Q: What does DFT (r2SCAN) give for In2(CN2)3 (P63/mcm)?
A: The magnetization M is 0.0 μB/atom.

Task: estimate the DFT (r2SCAN) result for Al$_{17}$Si$_2$P$_{17}$ (No. 160).
Answer: magnetization M 0.0 μB/atom

Task: estimate the DFT (r2SCAN) result for ZnIr (No. 187).
Answer: magnetization M 0.0 μB/atom

Task: estimate the DFT (r2SCAN) result for RuNiW$_2$ (No. 63).
Answer: magnetization M 0.0 μB/atom

Task: estimate the DFT (r2SCAN) result for ScTlGeS$_4$ (No. 4).
Answer: magnetization M 0.0 μB/atom

Task: estimate the DFT (r2SCAN) result for KAuIn3Pb (Cmcm).
Answer: magnetization M 0.0 μB/atom

Task: estimate the hybrid DFT (HSE06) result for LiO32Rb2Sc5Ta2W6 (P2, monoclinic).
Answer: magnetization M 0.0 μB/atom

Q: What does DFT (r2SCAN) give for Zr$_4$Sc$_{21}$KAs$_{20}$Te$_{10}$ (No. 12)?
A: The magnetization M is 0.0 μB/atom.

Task: estimate the DFT (r2SCAN) result for Mn$_2$GeS$_4$ (No. 82).
Answer: magnetization M 0.0 μB/atom

Task: estimate the r²SCAN+rVV10 result for Ca2MgCdAs2Te (R3m).
Answer: magnetization M 0.0 μB/atom

Task: estimate the DFT (r2SCAN) result for Pd2PtSb3 (P6322).
Answer: magnetization M 0.0 μB/atom

Q: What does DFT (r2SCAN) give for MgCa$_4$Se$_5$ (No. 87)?
A: The magnetization M is 0.0 μB/atom.

Q: What does r²SCANh give for CuInZrS3 (Cmcm)?
A: The magnetization M is 0.0 μB/atom.

Task: estimate the r²SCAN+rVV10 result for BiY$_2$Na$_2$Te$_2$ (No. 164).
Answer: magnetization M 0.0 μB/atom

Q: What does DFT (r2SCAN) give for Ni$_3$Y$_4$Si (No. 25)?
A: The magnetization M is 0.0 μB/atom.

Task: estimate the DFT (r2SCAN) result for SnIn$_3$Rh$_3$ (No. 11).
Answer: magnetization M 0.0 μB/atom